Computed values

MgPtSn (space group P-62m, hexagonal) / r2SCAN meta-GGA / net spin moment 0.00 μB/atom
NaSrAg2P2 (space group P-3m1, trigonal) / r2SCAN meta-GGA / net spin moment 0.00 μB/atom